DFT results

Q: What does r2SCAN+U give for EuNiO2 (P4/mmm)?
A: The energy of the trivalent state above the divalent one is -0.41 eV per ion and the shrinkage in volume from the divalent to the trivalent state is 5.6 %.

Task: estimate the r2SCAN+U result for rock-salt SYb (#225).
Answer: energy of the trivalent state above the divalent one 1.10 eV per ion and shrinkage in volume from the divalent to the trivalent state 13.6 %